DFT results

Q: What does r2SCAN with HSE06 band edges give for a chlorine substitutional on oxygen in B-Ta2O5 (space group C2/c) (4e position, CN = 2 (Ta), average neighbour distance 1.91 Å) (remark: a further charge may be stable; this method missed its lab check)?
A: The highest stable charge is 1 e and the lowest stable charge is 0.00 e.

Task: estimate the r2SCAN+rVV10 with HSE06 band edges result for aluminum in an interstitial position in 2H-MoSe2 (space group P6_3/mmc) (remark: a lower state may be missing; a further charge may be stable).
Answer: highest stable charge 2 e and lowest stable charge 0.00 e